Computed values

When [RhCl₂(H₂O)₄]⁺(aq) (octahedral, singlet) is calculated with B3LYP-D4/C-PCM with 12 explicit outer waters, the mean length of the Rh–Cl bonds is 2.351 Å, the average rhodium–water bond length is 2.074 Å, the number of hydrogen bonds accepted from the solute by outer-shell water molecules is 8 and the no. of H-bonds accepted from outer H₂O is 5.
We ran rev-vdW-DF2//r2SCAN+rVV10 on the reaction C6H11O* + H2 → C6H12O + H* at a full inhibitor layer of 3-hexyne (bound by hexyne + H* → C6H11*; 2.8 per nm²) on Cu2O(100) with 5.6 bridging OH per nm² (a model of copper's native oxide) (1.43 nm² cell) (remark: r2SCAN+rVV10 missed its lab check on layers' densities and losses) and found that its reaction energy from the separated reactants to the separated products is 0.57 eV.
When Sc-doped polar orthorhombic Hf₀.₅Zr₀.₅O₂ (Pca2₁) with Sc on 12.5% of cation sites and charge-compensating vacancies on 3.12% of O sites (stress-free, one quasi-random Hf14Zr14Sc4O62 cell) is calculated with r2SCAN meta-GGA (remark: not checked against measurements), the bulk modulus (Voigt–Reuss–Hill average) is 202 GPa and the shear modulus (Voigt–Reuss–Hill average) is 88 GPa.
When the gas-phase dissociative ionization e⁻ + IrO2I2 → IrOI2⁺ + O + 2 e⁻ is calculated with r2SCAN-D4//ωB97X-D3(BJ) (remark: not checked against measurements; a ground state's spin is unsure), the thermochemical threshold Eth(0 K) is 12.44 eV.